Simulation summary

Compound, Space group, System, Method, Remark, Result
BaLa2Mn2O7, I4/mmm, -, r2SCAN meta-GGA, the magnetic order is undecided, net magnetic moment μ 0.67 Bohr magnetons per atom
La2InO2, I4/mmm, -, r2SCAN meta-GGA, -, largest atomic magnetic moment 0.65 μB; saturation magnetization 0.00 T; energy gain of the FM state over the most stable alternative spin configuration -32 meV per magnetic atom
YCuOTe, P4/nmm, -, r2SCAN meta-GGA, -, net magnetic moment μ 0.00 Bohr magnetons per atom
LiTi13Al26, Pmmm, -, r2SCAN meta-GGA, -, modulus of rigidity 85 GPa; Young modulus 204 GPa
W3Os2SiC, Fd-3m, (110) surface, DFT (PBEsol), -, γ_surf 2.98 J/m²
Mn3Ru5OsSn3, P3m1, -, r2SCAN meta-GGA, -, mass per unit volume 11.25 g/cm³; cohesive energy per atom 5.08 eV/atom; DOS(EF) 0.591 per eV per atom
H8Si9C4O15F6, P1, -, "G₀W₀@r2SCAN, before the exciton", -, calculated G₀W₀ quasiparticle gap (excitonic effects neglected) 7.61 eV
TlGe2PH4Cl6, P21, -, r2SCAN+rVV10, -, ΔHf -0.74 eV/atom
Sc4TaC4, C2/m, (601) surface, DFT (PBEsol), -, γ_surf 1.82 J/m²
Ga19B5N24, P1, without spin polarization, r2SCAN meta-GGA, -, mass per unit volume 5.70 g/cm³; cohesive energy per atom 4.78 eV/atom
BiAs3O6, P4332, -, r2SCAN meta-GGA, -, ΔHf -1.28 eV/atom
ScSbSi2S6, R3, -, r2SCAN+rVV10, -, ΔHf -0.93 eV/atom
(0001) TaPt9Pb2 surface, P-3m1, -, the study of adsorption in HSE06 (starting from r2SCAN's structures), -, DFT-HSE06 adsorption energy of atomic hydrogen -0.46 eV; DFT-HSE06 adsorption energy of atomic sulfur -1.01 eV; E_ads(H) − E_ads(S) (HSE06) 0.55 eV
Ca15OsO16, P4/mmm, -, HSE06 hybrid DFT, -, calculated E_gap with SO coupling 2.89 eV
RbHgI3, Pnma, -, r2SCAN+rVV10, -, net magnetic moment μ 0.00 Bohr magnetons per atom
(CO2)2(SO3), P21, (10-3) surface, r2SCAN+rVV10, -, γ_surf 0.11 J/m²
ordered LiSr0.5Ca0.5GaN2, P-1, -, PBE0, -, calculated minimum direct energy gap 3.95 eV; calculated E_gap with SO coupling 3.94 eV; mass per unit volume 4.53 g/cm³; E_compound − E_competing phases 15 meV atom⁻¹
(001) Pa2GeSe surface, I41/amd, -, r2SCAN meta-GGA, "on (001), next to Pa", r2SCAN activation energy for H2 dissociation from the gas phase 0.1 eV; r2SCAN H2* dissociation barrier 0.40 eV; ETS for H2 dissociation in r2SCAN 0.10 eV
Ta2NbW5Os, C2/m, (40-1) surface, r2SCAN meta-GGA, -, γ_surf 3.32 J/m²
Co4Ge3As, Pmn21, (210) surface, r2SCAN meta-GGA, -, γ_surf 1.46 J/m²
Li2PdCu, Fm-3m, -, r2SCAN meta-GGA, -, mass per unit volume 6.12 g/cm³; E_compound − E_competing phases 73 meV atom⁻¹; cohesive energy per atom 2.97 eV/atom; DOS(EF) 0.24 per eV per atom
(0001) K2BaO2 surface, P-3m1, -, "HSE06, as a correction to r2SCAN", -, HSE06 ionisation potential (IP) for the lowest-energy facet 1.88 eV; electron affinity (EA) from the HSE06 hybrid functional -1.75 eV
YAgTe2, P-421m, -, r2SCANh, -, calculated band-gap energy 1.60 eV
L21 Ni2CuSn, -, -, HSE06 hybrid DFT, -, mass per unit volume 9.57 g/cm³